According to SCAN, a rock-salt MgO(001) slab (film thickness 8.5 Å) has an ionization energy of 5.47 eV. Experimentally, MgO (Fm-3m) has an ionisation energy of 6.7 eV (MIES).

According to rVV10, an isolated sheet of GeSb2Te4 [R3m, #160] (1 monolayer) (remark: doubtful) has an ionization energy of 5.35 eV.